Simulation summary

Q: What does rSCAN give for InKTe2 [I4/mcm] (remark: doubtful: it includes the strain energy of another functional's geometry)?
A: The formation energy is -0.87 eV/atom.

Task: estimate the HSE06 result for Pb substituting for In (site 6 of 6) in In6GaAs7 [Cm] (1 in 18) (remark: doubtful).
Answer: substitution energy 1.51 eV

Q: What does SOGGA give for Ti_Cu in delafossite copper indium oxide (substitution level 1/7)?
A: The substitution energy is -0.63 eV.

Task: estimate the HISS result for the (10-11) surface of InCrO3 [R-3] (8.6 Å film).
Answer: net magnetic moment 0.40 μB/atom

Task: estimate the r2SCAN+rVV10 result for the (100) face of Ga2Zn2Sc [I4/mmm] (film 7.8 angstroms in thickness).
Answer: surface energy 1.57 J/m2

Task: estimate the HSE06 result for neutral O_i in Au2BaO2 [I4_1/amd] (supercell of 30 atoms).
Answer: largest shift of a host atom 0.979 Å

Q: What does HSE06 give for Ca_Ba in Ag2BaSb2 [Cmme] (substitution level 1/6)?
A: The substitution energy is 0.96 eV.

Task: estimate the PBEsol result for Ag_Al in delafossite cuprous aluminate [R-3m] (substitution level 1/16).
Answer: substitution energy 8.52 eV